Computed values

With DFT (r2SCAN), we obtain for Sr3Pd7Cu2 (R-3m) an average Sr Bader charge of 1.36 e, an average Pd Bader charge of -0.59 e and an average Cu Bader charge of 0.04 e.
Calculations on BaFe2IrO6(O2) (C2/m) with r²SCAN+U yield a zz component of the Ba electric-field-gradient tensor in its principal axis system of -15.9 ×10²¹ V/m², a η_Q(Ba) of 0.11, a magnitude of C_Q(Ba) of 90.7 MHz, a maximum barium nuclear quadrupole resonance (NQR) frequency of 45.5 MHz, a zz component of the Fe electric-field-gradient tensor in its principal axis system of -9.99 ×10²¹ V/m² and a η_Q(Fe) of 0.74.
Calculations on U2Co2Sn (P4/mbm) with DFT (r2SCAN) yield an interband part of Im ε(ω) at a photon energy of 0.5 eV of 87, an interband part of Im ε(ω) at a photon energy of 0.75 eV of 57, an interband part of Im ε(ω) at a photon energy of 1 eV of 41, an interband part of Im ε(ω) at a photon energy of 1.25 eV of 32, an interband part of Im ε(ω) at a photon energy of 1.5 eV of 32 and an interband part of Im ε(ω) at a photon energy of 2 eV of 27.
With DFT (r2SCAN), we obtain for WIr2Zn (P4/mmm) a bulk modulus B_0 of 272 GPa.